First-principles data

HSE06+D3 predicts that AlS in R-3m has a formation energy of -0.96 eV per atom. DFT (r2SCAN) gives Sc3Rh4Al in P4/nmm a formation energy of -1.10 eV per atom.